Simulation summary

TiZrHfN3 (P3m1) by SevenNet-l3i5 (machine-learned potential) → bulk elastic modulus 255 GPa
NiPdPtFe (Pmmm) by PET-OMat-S (machine-learned potential) → bulk elastic modulus 141 GPa
Zr2NbO6 (I4/mmm) by SevenNet-0 (machine-learned potential) → bulk elastic modulus 211 GPa
AlB2PAs2 (P3m1) by MACE-MPA-0 (machine-learned potential) → bulk elastic modulus 87 GPa
CoMgGeO4 (Imma) by GGA-PBEsol → bulk elastic modulus 169 GPa
In3GaPSb3 (Pmm2) by GGA-PBE → bulk elastic modulus 42 GPa
Co2PtRh (Cmmm) by PET-OMat-S (machine-learned potential) → bulk elastic modulus 83 GPa
Hg8S4Te3Se (P3m1) by PET-OMat-S (machine-learned potential) → bulk elastic modulus 40 GPa
inverse perovskite InLa3O by MACE-MPA-0 (machine-learned potential) → bulk elastic modulus 69 GPa
Sn2GeSb (Cm) by PET-MAD-S 1.6 (machine-learned potential) → bulk elastic modulus 54 GPa
fluorite-type PtAl2 by GGA-PBEsol → bulk elastic modulus 138 GPa
α-quartz GeO2 (P3121) by PET-OMat-S (machine-learned potential) → bulk elastic modulus 38 GPa [measured: bulk modulus = 26.5 GPa (quartz structure, isothermal, fitted pressure derivative 16.8, static compression)]